At the CCSD(T)-corrected RPA+rSE//r²SCAN+rVV10 level, β-phase Si3N4(0001) with 6.0 NH2 and 6.0 NH per square nanometre and H2O adsorbed on it (intact molecule, surface coverage 0.67 nm^-2) (remark: not checked against measurements) shows an adsorption energy (negative if bound) of -0.43 eV. According to PBE0-D3(BJ)/SMD//B3LYP-D4, the aqueous-phase oxidation of Ga(OH)2(H2O)-PH2 (a model cluster for GaP) with Br2 at the Ga-P bond (3 extra explicit H2O, [etchant] = 1 M, multistep oxidation pathway) (remark: this method missed its lab check; no saddle was found, so a constrained structure stands in for it; in ωB97M-V/SMD it lies below a neighboring minimum, so is no barrier from that side; includes the metal's uptake of water; the metal may hold too few waters) has a Gibbs energy of the first transition state relative to the separated reactants (P-Br forms and Br-Br breaks, 25 °C) of -0.8 kJ/mol.